{"compound": "LiSbSi₂O₆", "space_group": "Cc, No. 9", "method": "r2SCAN", "E_f [eV per atom]": -2.47}
{"compound": "Au₅Rb", "space_group": "P6/mmm, No. 191", "method": "r2SCAN", "E_f [eV per atom]": -0.22}
{"compound": "Ca₂H₃Br", "space_group": "R3̄m, No. 166", "method": "r²SCAN+rVV10", "E_f [eV per atom]": -0.98}
{"compound": "Al₆Ga₇U₄", "space_group": "Im3̄m, No. 229", "method": "PBE", "E_f [eV per atom]": -0.19}
{"compound": "CsNiI3", "space_group": "P63/mmc", "method": "r2SCAN", "E_f [eV per atom]": -0.92}
{"compound": "AgMn₂Li₄As₃", "space_group": "Imm2, No. 44", "method": "r2SCAN", "E_f [eV per atom]": -0.61}
{"compound": "Mn2ZrW2I14", "space_group": "P1", "method": "r2SCAN", "E_f [eV per atom]": -0.56}
{"compound": "TaOCl₂", "space_group": "P6/mmm, No. 191", "method": "r2SCAN", "E_f [eV per atom]": -2.05, "measured": "TaOCl2 (phase not stated): formation enthalpy = -188 kcal/mol (298 K)"}
{"compound": "CoCl₂", "space_group": "P3̄m1, No. 164", "method": "r²SCAN+rVV10", "E_f [eV per atom]": -1.07, "measured": "CoCl2 (CdCl2 type, R-3m): formation enthalpy = -74.1 kcal/mol (298 K)"}
{"compound": "AlScC", "space_group": "Cmcm, No. 63", "method": "r2SCAN", "E_f [eV per atom]": -0.60}
{"compound": "(C₄H₄N₂)(C₂Br₄)", "space_group": "P2₁/c, No. 14", "method": "r²SCAN+rVV10", "E_f [eV per atom]": 0.14}
{"compound": "SnIr₂LaGe", "space_group": "P4/nmm, No. 129", "method": "r2SCAN", "E_f [eV per atom]": -0.80}